Calculated properties

With AMSET without the carriers' screening of phonons (r2SCAN's bands fitted to HSE06's, with spin-orbit coupling), we obtain for LiNbO3-type zinc metatitanate (space group #161) a POP share of the total hole scattering rate at room temperature (pure crystal) of 81 %, a p-type power factor anisotropy at room temperature (AMSET, best-axis peak over worst-axis value at the same doping) of 1.9, a p-type PF_max (AMSET, best axis, 300 K) of 6.8 μW/(cm K²), an AMSET electrical conductivity at room temperature for a hole concentration of 10¹⁹ cm⁻³ of 14 S/cm and an AMSET-calculated mobility at room temperature for a hole concentration of 10¹⁹ cm⁻³ of 9 cm²/Vs.
Calculations on BeCdS2 (space group #33) with AMSET without the carriers' screening of phonons (r2SCAN's bands fitted to HSE06's, with spin-orbit coupling) yield a POP share of the total hole scattering rate at room temperature (pure crystal) of 94 %, a p-type power factor anisotropy at room temperature (AMSET, best-axis peak over worst-axis value at the same doping) of 1.3, a p-type PF_max (AMSET, best axis, 300 K) of 5.2 μW/(cm K²), an AMSET electrical conductivity at room temperature for a hole concentration of 10¹⁹ cm⁻³ of 20 S/cm and an AMSET-calculated mobility at room temperature for a hole concentration of 10¹⁹ cm⁻³ of 13 cm²/Vs.
Calculations on InAgTeSe (space group #24) with AMSET without the carriers' screening of phonons (r2SCAN's bands fitted to HSE06's, with spin-orbit coupling) yield a POP share of the total hole scattering rate at room temperature (pure crystal) of 92 %, a p-type power factor anisotropy at room temperature (AMSET, best-axis peak over worst-axis value at the same doping) of 1.0, a p-type PF_max (AMSET, best axis, 300 K) of 9.4 μW/(cm K²), an AMSET electrical conductivity at room temperature for a hole concentration of 10¹⁹ cm⁻³ of 66 S/cm and an AMSET-calculated mobility at room temperature for a hole concentration of 10¹⁹ cm⁻³ of 41 cm²/Vs.
Calculations on BeHgTe2 (space group #122) with AMSET without the carriers' screening of phonons (r2SCAN's bands fitted to HSE06's, with spin-orbit coupling) yield a POP share of the total hole scattering rate at room temperature (pure crystal) of 97 %, a p-type power factor anisotropy at room temperature (AMSET, best-axis peak over worst-axis value at the same doping) of 1.0, a p-type PF_max (AMSET, best axis, 300 K) of 7.3 μW/(cm K²), an AMSET electrical conductivity at room temperature for a hole concentration of 10¹⁹ cm⁻³ of 72 S/cm and an AMSET-calculated mobility at room temperature for a hole concentration of 10¹⁹ cm⁻³ of 45 cm²/Vs.